Simulation summary

1. θ-alumina (No. 12), Hf–Si complex (HfAl–SiAl), charge +1, spin 1/2, on the Al site with 4 O at a mean 1.77 Å and the Al site with 6 O at a mean 1.93 Å, about Cs symmetry, nucleus: Al with 6 O at 1.81 to 2.00 Å, 3.05 Å from the atom with the most spin, mean of 2 alike: r2SCAN on HSE06 geometries (remark: this charge is never the stable one) quadrupole coupling constant C_Q(²⁷Al) -4.88 MHz, site spin magnetisation (Voronoi-cell integration) 0.011 electrons
2. aluminum nitride, S–vacancy complex (SN–VN), charge -1, spin 1/2, about C1 symmetry, nucleus: Al with 4 N at 1.86 to 1.90 Å, 6.07 Å from the atom with the most spin: HSE06 hybrid DFT quadrupole coupling constant C_Q(²⁷Al) -4.27 MHz, asymmetry parameter of the electric-field-gradient (EFG) tensor 0.16, site spin magnetisation (Voronoi-cell integration) 0.008 electrons, s-projected spin magnetization within the atom's PAW sphere 0.003 electrons, N_p↑ − N_p↓ in the atom's PAW sphere 0.004 electrons